RPBE//r2SCAN+rVV10 run on bare Pt(111), MoCl5 adsorbed, 1.07 nm² cell (remark: not checked against measurements; includes a change of the surface's moments; its electronic state is in doubt) finished: adsorption energy for molecular (undissociated) adsorption, negative if favorable = -0.42 eV
r2SCAN+rVV10 run on clean (0001) surface of cobalt, MoO2Cl2 adsorbed on a full inhibitor layer of (dimethylamino)trimethylsilane (bound by SiMe3(NMe2) → SiC5H14N* + ½ H2; 2.0 per nm²), 1.47 nm² cell (remark: not checked against measurements) finished: adsorption energy for molecular (undissociated) adsorption, negative if favorable = -2.78 eV